DFT results

Calculations on rock-salt CdS (Fm$\bar{3}$m, #225) with Boltzmann equation in r2SCAN+rVV10 yield an average frequency-normalised phonon linewidth at 300 K (Boltzmann transport, r2SCAN) of 9.76 %.
With r2SCAN, we obtain for a (01$\bar{1}$2)-oriented surface of Sr$_{3}$(BO$_{3}$)$_{2}$ (R$\bar{3}$c, #167) an E$_{surf}$ of 0.79 J/m².